With a dielectric-dependent hybrid+SOC, we obtain for NaSbO3/PbTiO3 on LSAT(001) a valence-band edge of NaSbO$_3$ above that of PbTiO$_3$ of -2.21 eV, a computed energy gap of NaSbO$_3$ of 3.63 eV and a computed energy gap of PbTiO$_3$ of 2.30 eV.
With HSE06 with spin-orbit coupling where it matters, at 300 K, we obtain for HgCd$_2$ZnS$_4$ in Pmn2$_1$, No. 31 (carriers: electrons) a HSE06 electron DOS mass of 0.16 m_e.
With r2SCAN+rVV10, we obtain for a film of cubic CaO(100) on c-BN(110) an ideal work of separation of 0.417 J/m², a shortest interatomic distance across the interface of 2.88 Å and an interfacial dipole of -0.296 eV.
With r2SCAN+rVV10 with HSE06 band edges, we obtain for F-43m ZnS(100) on Pna21 ZnGeN2(010) a valence-band edge of ZnS above that of ZnGeN$_2$ of -0.198 eV and a conduction-band edge of ZnS above that of ZnGeN$_2$ of -0.0587 eV.